formula  symmetry  system  functional  result
orthorhombic Cs2CdPb  Cmcm  -  SG4  modulus of rigidity (Hill average) 4.84 GPa; Hill-averaged Young's modulus 12.60 GPa; ν (Hill average) 0.302; polycrystalline P-wave velocity 1.794 km/s; polycrystalline transverse sound velocity 0.955 km/s
rhombohedral HfTi3C3Si  R3m  -  DFT-HSE06  calculated Eg 0.00 eV
AsSbSTe2  Cm  on the lattice of InSbSTe2  DFT-PBEsol  calculated Eg 0.00 eV
Cu2HgGeSe3Te  Aem2  -  DFT-r2SCAN  energy difference ΔE with respect to the Cm ordered configuration 0.969 meV/atom
Lu2ScAgO6  P-1  -  DFT-r2SCAN  formation enthalpy -2.96 eV/atom
cubic indium mononitride  F-43m  +4.5% shear strain between [110] and [001]  rVV10  E_strained − E_unstrained 7.738 meV/atom; τ 3.390 GPa
orthorhombic ThTlAuSe3  Cmcm  -  DFT-HSE06  calculated Eg (direct) 2.410 eV; median optical transition energy 4.952 eV
Cu2InAlO4  P2/m  +1% biaxial strain in the (100) plane  SevenNet-l3i5 (machine-learned potential)  E_strained − E_unstrained 1.587 meV/atom; mean biaxial stress (tension positive) 2.106 GPa
monoclinic Sc5GeSeS4  C2/m  -  DFT-HSE06  mean atomic volume 20.2 Å3/atom
orthorhombic ordered Ge0.6Sn0.4Se0.2Te0.8  Imm2  -  DFT-HSE06  calculated Eg 0.28 eV
CoMo2Ru3  P-6m2  on the lattice of WMo2Ru3  DFT-r2SCAN  calculated Eg 0.00 eV
trigonal ZrSn2S6  P-31m  -  rev-vdW-DF2  CBM effective mass 0.47 m₀